| Compound | Case | Functional | Remark | Result |
|---|---|---|---|---|
| SiClI adsorbed on Si-terminated PtSi(011) (axes b < a < c) | - | RPBE//rev-vdW-DF2 | the same calculation in rev-vdW-DF2 missed its lab check | E_f (vs. HCl(g), SiH4(g), HI(g), H2(g)) -1.42 eV |
| peroxide center from intrinsic hole trapping (q = +2) in amorphous indium-gallium-zinc oxide with a metal atom ratio of 3:1:1 | on atoms within a few Å of an O site at the top of the valence band, originally bonded to Zn at 1.93 Å, In at 2.15 Å, In at 2.22 Å, In at 2.26 Å, Fermi level at the conduction band minimum, against the perfect film | DD-PBE0 | a learned potential made the glass; not checked against measurements, and a related check on crystals missed; one site in one model | formation energy of the defect in the +2 charge state 3.48 eV |
| SiHI2 adsorbed on Ni/Si-terminated NiSi(111) precovered with 2.6 Si per nm² | 1.16 nm² cell | rev-vdW-DF2 | this method missed its lab check on clean surfaces | formation energy E_f with respect to gaseous HI, SiH4 and H2 -2.33 eV |
| CHCHCH adsorbed on the Al/Rh-terminated RhAl(110) surface | - | rev-vdW-DF2 | this method missed its lab check | formation energy ΔEf with respect to gaseous CH4 and H2 3.74 eV |
| O at an interstitial site in a-Ga2O3 | Fermi level at the CBM, chemical potential set by ½O2, site forming a peroxide-type O–O dimer in the 0 charge state, with Ga neighbors at 1.92 and 2.08 Å from one atom and 1.89 and 2.10 Å from the other | HSE06 (relaxed in HSE06) | a learned potential made the glass; not checked against measurements, and a related check on crystals missed; one site in one model; includes a lasting rearrangement of the glass | formation energy of the defect in the -2 charge state -2.05 eV |
| F at an interstitial site in amorphous In-Zn oxide (In:Zn = 1:5 at. ratio) | site of a twofold-coordinated fluoride anion at charge -1, F–Zn distances of 1.98 and 1.98 Å, Fermi energy at the conduction band edge, with respect to ½F2 | HISS | a learned potential made the glass; not checked against measurements; one site in one model | formation energy of the defect in the -1 charge state -3.88 eV |
| PO adsorbed on Si-terminated MnP-type RhSi(011) (axes b < a < c) | - | optB88-vdW//rev-vdW-DF2 | the same calculation in rev-vdW-DF2 missed its lab check | formation energy E_f with respect to gaseous H2O, PH3 and H2 -1.58 eV |
| Al(CH3)2ClI/θ-CuAl2(001) (Al termination, Cl precoverage 8.2 nm⁻²) | slab cell with a surface area of 1.46 nm² | r2SCAN+rVV10//rev-vdW-DF2 | the same calculation in rev-vdW-DF2 missed its lab check on clean surfaces; the surface itself rearranges; the layer rearranges into a higher form than its reference, and a lower one may exist | E_f [Al(s)/CH4(g)/HCl(g)/HI(g)/H2(g) references] -1.26 eV; change in adsorbate binding energy from the clean surface (positive = weakened, negative = strengthened) 1.56 eV |